DFT results

[DFT (PBEsol)] Zn2CdPb4STe6 (space group Cm): formation energy = -0.29 eV per atom
[r2SCAN meta-GGA] GaZn₂Ca₃ (space group No. 164): cell volume per atom = 24.4 A^3/atom
[rVV10] FeCrH (space group No. 51) (remark: without LO-TO splitting): top zone-centre optical mode = 1319 cm-1
[rev-vdW-DF2] PtSnO₄ (space group No. 65), biaxial ε_∥ = +1.5%, (100) plane: cell volume per atom = 12.1 A^3/atom
[r2SCAN meta-GGA] SnPtSr (space group No. 198), with the lattice vectors of SrPtGe: optical reflectivity at a wavelength of 589 nm = 52.81 %, n at 589 nm = 2.792, imaginary refractive index (589 nm) = 3.047, n at 193 nm = 1.342, imaginary refractive index (193 nm) = 1.303
[r2SCAN meta-GGA] Hf3FeRh2 (space group P4/mmm), -1.2% biaxial strain in the (001) plane: out-of-plane strain normal to (001) = 1.215 %
[DFT (PBEsol)] PtMg₂O₄ (space group No. 65): D_calc = 6.599 g/cc, mean nearest-neighbour (NN) spacing = 2.054 Å, unit-cell parameter a = 5.964 Å, lattice constant b = 8.520 Å, lattice parameter c = 3.047 Å, ⟨d_NN⟩ (Mg site, 6-fold coordination) = 2.135 Å
[r2SCAN meta-GGA] PbMg₄P₂Sb₂ (space group No. 123): formation energy = -0.31 eV per atom